First-principles data

MgZnPd6Cu4 (P-3m1) (2 + 2 superlattice) was studied in MS-B86bl (remark: doubtful: it includes the strain energy of another functional's geometry), where its enthalpy of formation equals -0.34 eV atom⁻¹.

Within rev-vdW-DF2, trigonal Sn₂Zr₂S₄Se₃Te (P3m1) (4:4 superlattice) is found to have an enthalpy of formation of -0.92 eV atom⁻¹.

tetragonal Pt₄Ce (I4/mmm) was studied in optPBE-vdW, where its enthalpy of formation equals -0.62 eV atom⁻¹.

Within PBEsol, monoclinic TiZrHf₂N₂ (Pm) (1:1 superlattice) is found to have an enthalpy of formation of -1.36 eV atom⁻¹.

CrMoB (P4/mbm) (1 + 1 superlattice) was studied in TM (remark: doubtful: it includes the strain energy of another functional's geometry), where its enthalpy of formation equals -0.36 eV atom⁻¹.

L12 InAg₃ was studied in RPA@r²SCAN, where its enthalpy of formation equals -0.06 eV atom⁻¹.

tetragonal SnZn₂GeAs₄ (I4̄) (1:1 superlattice) was studied in HSE06 (remark: doubtful: a label or description may not fit the structure that was computed), where its enthalpy of formation equals -0.25 eV atom⁻¹.

Within MS-PBEl, monoclinic SiGeSe₂S₂ (P2₁) (2:2 superlattice) (remark: doubtful: it includes the strain energy of another functional's geometry) is found to have an enthalpy of formation of -0.42 eV atom⁻¹.

Experimentally, ZnSnP2 (I-42d) has a formation enthalpy of -86.6 kJ/mol. Within r2SCAN, chalcopyrite zinc tin phosphide is found to have an enthalpy of formation of -0.27 eV atom⁻¹.

Within HSE06, CrMnAsP (P21) (2 + 2 superlattice) (remark: doubtful: it relaxed to a cell whose proportions differ from the given one's by over 8%) is found to have an enthalpy of formation of -0.46 eV atom⁻¹.

Within RPA@PBEsol, NbFe2Pt (P4/mmm) (remark: doubtful: it includes the strain energy of another functional's geometry) is found to have an enthalpy of formation of -0.25 eV atom⁻¹.

orthorhombic Pb₃Fe₂Mn₄Ge₃ (Pmma) (2:2 superlattice) was studied in PET-OMat-S (machine-learned potential), where its enthalpy of formation equals 0.13 eV atom⁻¹.